DFT results

At the HSE06 level, Rb3KZn2SnPb (space group Pm) shows a Rb3KZn2Pb2–Rb3KZn2Sn2 mixing energy (Pm endmembers as reference) of 0.464 meV/atom.